DFT-PBEsol predicts that MnSr₂SeO₆ (space group I4/m, tetragonal) (on the lattice of Sr2MnTeO6) (remark: without LO-TO splitting) has an ω_max(Γ) of 552 cm-1. PET-OMat-S (machine-learned potential) gives SnGe₄SiN₈ (space group R3m, rhombohedral) (remark: without LO-TO splitting) an ω_max(Γ) of 788 cm-1. PET-OMAD-S+D3(BJ) (machine-learned potential) predicts that H3F2 (space group P1) (at 4.5 GPa) (remark: without LO-TO splitting) has an ω_max(Γ) of 4175 cm-1. DFT-r2SCAN predicts that Al₂Ga₂PAs₃ (space group Fmm2, orthorhombic) (-1.5% biaxial strain in the (001) plane) (remark: without LO-TO splitting) has an ω_max(Γ) of 423 cm-1. DFT-PBEsol gives cubic zirconium(IV) nitride (remark: without LO-TO splitting) an ω_max(Γ) of 651 cm-1. DFT-PBEsol gives Al₇P₂As₅ (space group R3m, rhombohedral) (remark: without LO-TO splitting) an ω_max(Γ) of 448 cm-1. DFT-PBEsol predicts that Nb2GaC MAX phase (space group P63/mmc) (-0.75% biaxial strain in the (0001) plane) (remark: without LO-TO splitting) has an ω_max(Γ) of 663 cm-1. SevenNet-0 (machine-learned potential) predicts that Cr₂LaSi₂C (space group P4/mmm, tetragonal) (+1% uniaxial strain along [001], other dimensions held) (remark: without LO-TO splitting) has an ω_max(Γ) of 383 cm-1. PBEsol+D3(BJ)-ATM gives AlGaBN₃ (space group Imm2, orthorhombic) (remark: without LO-TO splitting) an ω_max(Γ) of 966 cm-1. DFT-PBEsol gives Sn₇Pd₅ (space group I4mm, tetragonal) (-4.5% uniaxial strain along [100]) (remark: without LO-TO splitting) an ω_max(Γ) of 210 cm-1. AM05 predicts that AlCr (space group Pm3̄m, cubic) (remark: not the ground state; without LO-TO splitting) has an ω_max(Γ) of 338 cm-1. MACE-MPA-0 (machine-learned potential) gives Ga₄NP₂Sb (space group P3m1, trigonal) (remark: without LO-TO splitting) an ω_max(Γ) of 484 cm-1. DFT-PBEsol predicts that ordered Hg₀.₄Zn₀.₆Se (space group R3m, rhombohedral) (remark: without LO-TO splitting) has an ω_max(Γ) of 228 cm-1. DFT-PBEsol predicts that In3Ga2N4As (space group R3m) (+0.75% uniaxial strain along [0001]) (remark: without LO-TO splitting) has an ω_max(Γ) of 634 cm-1. PET-OMAD-S (machine-learned potential) predicts that AlIn₄AuSe₈ (space group P4̄2m, tetragonal) (remark: without LO-TO splitting) has an ω_max(Γ) of 353 cm-1. r2SCAN+D3(BJ) predicts that Hf₃Te₂ (space group I4/mmm, tetragonal) (+1.5% biaxial strain in the (001) plane) (remark: without LO-TO splitting) has an ω_max(Γ) of 178 cm-1.